{"formula": "NaH2I", "sg": "P21/m", "xc": "HSE06+D3(BJ)", "theoretical smallest direct gap [eV]": 5.400}
{"formula": "Li5MnPt6", "sg": "Immm", "xc": "SevenNet-0 (machine-learned potential)", "remark": "not the ground state", "VRH shear modulus G [GPa]": 42.29, "Hill-averaged Young's modulus [GPa]": 112.4, "isotropic Poisson ratio (VRH)": 0.328, "aggregate compressional wave velocity VP [km/s]": 3.665, "S-wave velocity of the polycrystalline material [km/s]": 1.853, "Debye temperature from elastic constants [K]": 255.7}